Computed values

[r2SCAN meta-GGA] alpha-thorium disilicide: ρ_calc = 7.77 g/cm^3, energy relative to competing phases = 14 meV/atom, E_coh = 5.71 eV/atom, D(E_F) = 0.68 per eV per atom; vs experimental value: density 7.96 g/cm³ (α)
[r2SCAN meta-GGA] hexagonal YNiTl (P-62m): average volume per atom = 20.4 Å^3/atom
[r2SCAN meta-GGA] (11-21) hexagonal LaNiAl surface (P-62m), NSP calculation: surface energy per unit area = 1.11 J/m2
[VASP (PBE)] Cd solute in Ag under +1 GPa at T = 750 °C (remark: positive pressure is hydrostatic tension): solute relaxation volume = 2.78 Å³, attempt frequency Γ_0 = 1.68 THz, activation energy for solute diffusion = 1.25 eV, log₁₀[D_solute/(cm² s⁻¹)] = -8.312
[B3LYP-D3(BJ) saddle energies with OrbMol vibrations in Eyring rates] HF/TFA (210 °C, 10000 Pa) (remark: the pressure is the additive's, beside 1,000 Pa of HF): nitride etch rate via the additive pathway normalized to the total nitride etch rate = 0.99, log10 of the nitride removal rate by etching (nm/min) = -0.92, log₁₀ S (selectivity for nitride) = 5.66
[our DFT code (r2SCAN, Freysoldt)] four-coordinate vacancy next to Mg in HfO2 (Δμ(O) = −3 eV): thermal depth of the first trapped electron = 1.45 eV, relaxation energy (1st e⁻) = 1.10 eV
[DFT (PBEsol)] hexagonal Os4B5 (P63/mmc), compare: mixture: GGA-PBEsol atomic volume = 9.78 Å^3/atom, PBEsol formation energy = -0.272 eV/atom
[r2SCAN meta-GGA] rhombohedral Ti5Sn3C3 (R3m): enthalpy of formation = -0.74 eV/atom
[r2SCAN meta-GGA] cubic ScIrSb (F-43m): average volume per atom = 20.9 Å^3/atom
[r2SCAN meta-GGA] ZrCoSn (Pnma): calculated bandgap = 0.00 eV
[r2SCAN+rVV10] (100) orthorhombic Ca2Tl3Bi3 surface (Pmmm): surface energy per unit area = 0.56 J/m2
[our DFT code (PBEsol)] Si: the Si(001) surface with 1 Cl and 2 Ge added, structure 2568c8: energy difference ΔE with respect to the starting configuration = -0.41 eV
[r2SCAN+rVV10] (0001) rhombohedral Zr2AsTe2 surface (R-3m): surface energy per unit area = 0.19 J/m2
[r2SCAN meta-GGA] tetragonal TbFe2Si2 (I4/mmm): ρ_calc = 6.94 g/cm^3, energy relative to competing phases = -32 meV/atom, D(E_F) = 0.27 per eV per atom
[r2SCAN meta-GGA] rhombohedral Pt6In2Ga2B (R-3m): enthalpy of formation = -0.54 eV/atom
[r2SCAN+rVV10] (01-15) rhombohedral Ag2TaSbO6 surface (R-3) (remark: may be polar): surface energy per unit area = 1.44 J/m2
[DFT (PBE)] hexagonal CaAuAs (P63/mmc): magnetization M = 0.00 Bohr magnetons per atom
[DFT (PBE)] (111) cubic Pt3Si surface (Pm-3m): surface energy per unit area = 1.11 J/m2
[our DFT code (PBE)] Ag(100)/NiO/NiO/NiO stack under 0.5% compressive strain: electron work function = 4.20 eV, ordering energy (ΔE_ord) = 131 meV, film stress = 1.92 N/m, interfacial work of separation = 0.997 J/m2
[r2SCAN meta-GGA] C15 PuNi2: maximum local moment m_max = 4.66 Bohr magnetons, magnetisation μ_0M = 0.00 T, magnitude of the spin polarization at the Fermi level = 0.0 %, E(lowest non-FM order) − E(FM) = -143 meV per magnetic atom
[r2SCAN+rVV10] orthorhombic LiBa2LuSi2 (Pmc21): average volume per atom = 29.2 Å^3/atom
[VASP (PBE)] cation-initiated Mg2Cd2Se3Te-on-In2PAs heterostructure containing P–Zn atom pairs, with the substrate under +0.5% strain (remark: positive if it keeps its carrier in the second material): VBO = 0.873 eV, conduction band edge offset = 0.265 eV
[r2SCAN+rVV10] monoclinic Tl2HfS3 (P21/m): magnetization M = 0.00 Bohr magnetons per atom
[r2SCAN meta-GGA] tetragonal silver tungsten sulfide (I-42m): average volume per atom = 25.5 Å^3/atom
[r2SCAN+rVV10] RbCeO2(OH) (Pmma): average volume per atom = 15.5 Å^3/atom
[PBEsol, with faces that a learned potential relaxed and DFT didn't] Y2Rh5B2Sb (P4/mbm): formation energy of a 5 nm nanoparticle from MLIP-relaxed slabs (no DFT relaxation) = -0.600 eV/atom
[r2SCAN+rVV10] tetragonal NaZrAsCl (P4/mmm): ρ_calc = 4.53 g/cm^3, energy relative to competing phases = 368 meV/atom, E_coh = 4.25 eV/atom, D(E_F) = 0.29 per eV per atom
[r2SCAN meta-GGA] RbTaWO6 (Ima2): STH binding energy = 0.83 eV, ε_STH − ε_VBM = 2.20 eV
[HSE06, with the vacuum from r2SCAN+rVV10] (100) tetragonal Li2SrSnS4 surface (I-42m): ionization energy of the lowest-energy surface (HSE06) = 7.28 eV, HSE06 electron affinity = 3.63 eV
[r2SCAN hyperfine tensors in a cluster-correlation expansion] neutral SV center with a back Ge atom in 3C-SiC with 1.1% ¹³C and 0.56% ²⁹Si: T2* (Ramsey) = 3.51 µs, spin-echo coherence time = 2.81 ms
[VASP (PBEsol with hybrid band edges)] niobium-doped WS2 with a dopant concentration of 10^20.7 cm⁻³, grown at 1100 °C and anion share 0.88: log₁₀ of the hole density in cm⁻³ = 20.70, supersaturation of the dopant = 0.105 eV
[r2SCAN meta-GGA] Ge: germanium with 4 O and 1 Sn added, and 1 Ge removed, structure 93d648: energy difference ΔE with respect to the starting configuration = -1.70 eV